Within DFT-PBEsol, a neutral Pb vacancy (V_{Pb}) (site 4 of 4) in ordered PbS0.125Se0.875 [Pmmm] (32-atom supercell, referenced to the pure elements) (remark: doubtful) is found to have an E_form of 2.0 eV. A neutral O vacancy (V_{O}) (3-fold site) in In6ReO12 [R-3] (38 atoms per supercell) was studied in revM06, where its calculated HOMO-LUMO energy gap ΔEHL equals 2.927 eV, its net spin magnetic moment per cell equals 4 μ_B and its maximum local spin moment equals 2.845 μ_B. Ir (10-11) [R-3m] (t_film = 11.7 Å) was studied in r2SCAN+SOC, where its electronic DOS in a window of about ±0.2 eV centered on the Fermi energy equals 1.190 states/eV per atom. N at the O position (N_{O}) in NaLiSeO4 [I-4] (25% N substitution) was studied in evGW0@r2SCAN, where its calculated maximum gap around the Fermi energy equals 4.771 eV and its calculated HOMO-LUMO energy gap ΔEHL equals 4.771 eV. Within r2SCAN+D3(BJ)-ATM, Zr3VIn2C2 [P3m1] (remark: doubtful: it includes the strain energy of another functional's geometry) is found to have a formation energy from the elements of -0.7 eV atom⁻¹. Within PET-OMAD-S (machine-learned potential), Y4InSnC2 [P-6m2] is found to have a compression modulus of 71 GPa. Within PET-OMat-S (machine-learned potential), Se at the Te position (Se_{Te}) in stannite Cu2CdSiTe4 [I-42m] (on 1 of 16 sublattice sites) is found to have a substitution energy E_sub of -0.3 eV. Pb3CdSn2S6 [P-1] was studied in TPSSh (remark: doubtful: the k-points may have missed a band edge, or a crossing of bands), where its calculated maximum gap around the Fermi energy equals 0.698 eV and its calculated HOMO-LUMO energy gap ΔEHL equals 0.698 eV. S at the O position (S_{O}) (2-fold site) in Sc2V2O7 [C2/m] (14.3% S substitution) was studied in PBEsol+U, where its net spin magnetic moment per cell equals 2 μ_B and its maximum local spin moment equals 1.106 μ_B. The (100) surface of CaPd2Sn [Pna21] (7.5 Å film) was studied in hybrid DFT (HSE06), where its calculated Eg equals 0.0 eV. Te at the Se position (Te_{Se}) (site 1 of 2) in SeS2 [P1] (on 1 of 12 sublattice sites) was studied in PBEsol+D3(BJ) (remark: doubtful: it includes the strain energy of another functional's geometry), where its substitution energy E_sub equals 0.0 eV. Within DFT-PBEsol, Ca2Zn2Bi3 [P-1] is found to have an electronic DOS in a window of about ±0.4 eV centered on the Fermi energy of 0.185 states/eV per atom. F at the O position (F_{O}) (next to 2 Nb) in NaBa3Nb2O9 [P-3m1] (on 1 of 18 sublattice sites) was studied in SevenNet-l3i5 (machine-learned potential), where its substitution energy E_sub equals -3.4 eV. Within DFT (r2SCAN), Ge substituting for In in CuHg2InS4 [Pmn21] (1 in 4) is found to have a substitution energy E_sub of 1.9 eV. Within TASK, CaMnSb2 [P4/nmm] (remark: not the ground state) is found to have a spin polarisation of the electronic states near the Fermi level of -26.53 % and a maximum local spin moment of 4.416 μ_B. Within r2SCAN+rVV10, Ag substituting for In in In2Si2O7 [C2/m] (1 in 6) is found to have a net spin magnetic moment per cell of 2 μ_B and a maximum local spin moment of 0.813 μ_B. Ta substituting for Pd in L12 PdCu3 [Pm-3m] (1 in 8) was studied in DFT-PBEsol, where its substitution energy E_sub equals 1.2 eV. Li at the Cd position (Li_{Cd}) in NaTlCdTe2 [C2/m] (on 1 of 6 sublattice sites) was studied in DFT (r2SCAN), where its substitution energy E_sub equals -0.2 eV. Neutral Sn on the Ag site (Sn_{Ag}) (site 2 of 2) in Ag2SnSb [P2_1/m] (32-atom supercell, referenced to the pure elements) was studied in hybrid DFT (HSE06) (remark: doubtful: it includes the strain energy of another functional's geometry), where its E_form equals 0.3 eV. Within DFT (r2SCAN), IrNi2Ge2Si [P4mm] is found to have a compression modulus of 171 GPa. The (110) surface of Au5CuBi4 [I4] (6.1 Å film) was studied in MACE-MPA-0 (machine-learned potential), where its surface formation energy equals 0.3 J m⁻². A neutral Ag vacancy (V_{Ag}) (14-fold site) in Sc4ZrAg3 [P4/mmm] (32-atom supercell, referenced to the pure elements) was studied in hybrid DFT (HSE06) (remark: doubtful: it includes the strain energy of another functional's geometry), where its E_form equals 1.5 eV. Within GW (G0W0 from r2SCAN), ordered Cd0.875Hg0.125S0.5Se0.5 [P1] is found to have a calculated maximum gap around the Fermi energy of 1.276 eV and a calculated HOMO-LUMO energy gap ΔEHL of 1.276 eV. Cr substituting for Pt in NbSnPtS6 [P3m1] (1 in 4) was studied in r2SCAN+rVV10 (remark: doubtful: the cells may be in different spin or electronic states, so their differences needn't come from the stated change), where its substitution energy E_sub equals -0.6 eV.